Simulation summary

crystal, symmetry, case, functional, result
WMo3Te8, Pmm2, +1% biaxial strain in the (010) plane, rev-vdW-DF2, distance from Te to its farthest first-shell neighbor 2.744 Å; out-of-plane strain ε⊥ for the (010) orientation -0.542 %
Mo4S3Se3Te2, No. 6, -1% (001) biaxial strain, PBE+D3(BJ), distance from Te to its farthest first-shell neighbor 2.708 Å; out-of-plane strain ε⊥ for the (001) orientation 0.429 %
Bi2Sb2SeTe5, No. 8, uniaxial [010] strain of +1.5%, PBE+D3(BJ), distance from Te to its farthest first-shell neighbor 3.252 Å; average transverse strain -0.507 %
BaTeSe, No. 69, +1% (010) biaxial strain, DFT-PBEsol, distance from Te to its farthest first-shell neighbor 2.766 Å; out-of-plane strain ε⊥ for the (010) orientation -0.352 %